A 2D slab of MoSe2Te2W (space group Pm) (2 layers) was studied in optB88-vdW (remark: doubtful), where its electron affinity equals 4.0 eV.
As measured, MoS2 (P63/mmc) has an electron affinity of 4 eV. A 2D slab of 3R-MoS2 (3 layers) was studied in HSE06@PBE (remark: doubtful), where its electron affinity equals 3.9 eV.